Simulation summary

Calculations on ordered Sr₀.₇₅Ba₀.₂₅S in Cmmm with r²SCAN yield a harmonic mean of the directional hole effective masses of 0.578 m₀. With r²SCAN, we obtain for ordered Ge₁.₅Si₁.₅C in Pmm2 (pressure: 6 GPa) a lattice parameter a of 3.468 Å, a cell length b of 3.507 Å, a cell parameter along the c axis of 9.962 Å, a ρ of 4.470 g/cm3, an average distance from each atom to its closest neighbor of 2.104 Å and a shortest Si–neighbor distance in the first coordination shell of 1.988 Å. With HLE17, we obtain for Ba3Sr3Te2Se4 in C2 (remark: doubtful) a CBM effective mass of 0.49 m₀. Calculations on TiSi3O8 in Cmmm with WC yield a calculated bandgap of 1.67 eV. With GGA-PBEsol, we obtain for AgCu2I4 in P-42m (+2.4% biaxial strain in the (001) plane) a min. optical phonon freq. at Γ (imag. as negative) of 43.86 cm⁻¹. With WC, we obtain for HfTaSi₂C₄ in P3m1 a density of states within about 0.2 eV of the Fermi energy of 0.262 states/eV per atom. With HSEsol, we obtain for ordered Sr₂Sb₀.₇₅As₀.₂₅ in Amm2 a mean atomic volume of 35.3 Å³/atom. With AM05, we obtain for Na4Ag2Br3Cl3 in Amm2 a CBM effective mass of 0.33 m₀. With r²SCAN, we obtain for VRh in Cmmm (uniaxially strained by +0.8% along [001]) (remark: without LO-TO splitting) an ω_max(Γ) of 328 cm⁻¹. With r2SCAN-L, we obtain for LuZn₃InO₆ in R3m a calculated minimum direct band gap of 1.269 eV. With r2SCAN+D3(BJ), we obtain for K2NiF4-type Rb2MgF4 in I4/mmm (+1% uniaxial strain along [100]) a mean atomic volume of 15.9 Å³/atom. Calculations on Co2Ag3 in R-3m with HSE (remark: doubtful: it relaxed to a cell whose proportions differ from the given one's by over 8%) yield a mean atomic volume of 16.0 Å³/atom. With r2SCAN+D3(BJ), we obtain for K₂HfI₆ in R3̄ a calculated minimum direct band gap of 2.612 eV. With r²SCAN, we obtain for MgScIrSn in F4̄3m a mean atomic volume of 17.7 Å³/atom. With r2SCAN+D3(BJ)-ATM, we obtain for Ti₃GeO₈ in P4̄m2 a mean atomic volume of 11.2 Å³/atom. With GGA-PBEsol, we obtain for YNi₂Ge in P6₃/mmc a mean atomic volume of 15.8 Å³/atom.